1. PbCdSSe in R3m, rhombohedral, biaxially strained by +1% in the (11-20) plane: DFT-PBEsol out-of-plane strain ε_⊥ for the (11-20) orientation -0.992 %
2. α-GaAsO4, biaxially strained by +1.5% in the (11-20) plane: DFT-PBE out-of-plane strain ε_⊥ for the (11-20) orientation -1.166 %
3. ordered Cd0.25Zn0.75S0.625Se0.375 in P3m1, trigonal, biaxially strained by +0.5% in the (11-20) plane: DFT-PBEsol out-of-plane strain ε_⊥ for the (11-20) orientation -0.454 %
4. Co6ZrGe6 in P6/mmm, hexagonal, biaxially strained by +0.8% in the (11-20) plane: DFT (LDA) out-of-plane strain ε_⊥ for the (11-20) orientation -0.542 %
5. WTiGe in P-62m, hexagonal, biaxially strained by +1% in the (11-20) plane: DFT-r2SCAN out-of-plane strain ε_⊥ for the (11-20) orientation -1.161 %
6. CuIn2GeO6 in P-6m2, +1.5% biaxial strain in the (11-20) plane: DFT (LDA) out-of-plane strain ε_⊥ for the (11-20) orientation -1.995 %
7. Zn3BeS4 in P3m1, trigonal, biaxially strained by -2% in the (11-20) plane: DFT-r2SCAN out-of-plane strain ε_⊥ for the (11-20) orientation 1.723 %
8. InAl2GaS6 in R3, +3.6% biaxial strain in the (11-20) plane: DFT (LDA) out-of-plane strain ε_⊥ for the (11-20) orientation -2.789 %
9. In9Ni2K in P6/mmm, hexagonal, biaxially strained by -1% in the (11-20) plane: DFT-PBEsol out-of-plane strain ε_⊥ for the (11-20) orientation 0.838 %
10. ordered Ga0.5Al0.5N in P3m1, trigonal, biaxially strained by -0.75% in the (11-20) plane: DFT-PBE out-of-plane strain ε_⊥ for the (11-20) orientation 0.462 %
11. Cu3TeS3Cl in R3m, -0.5% biaxial strain in the (11-20) plane: DFT-PBE out-of-plane strain ε_⊥ for the (11-20) orientation 0.418 %
12. α-Si3N4 in P31c, trigonal, biaxially strained by +2.4% in the (11-20) plane: DFT-PBE out-of-plane strain ε_⊥ for the (11-20) orientation -1.479 %
13. Sn3SiGe4 in P3m1, -1.5% biaxial strain in the (11-20) plane: DFT-PBE out-of-plane strain ε_⊥ for the (11-20) orientation 1.517 %